Calculated properties

WC gives Ca3 Sr1 (space group Pm-3m) (remark: doubtful: it includes the strain energy of another functional's geometry) an alloy formation energy referenced to the Fm-3m phases of calcium and strontium of 12.61 meV atom⁻¹.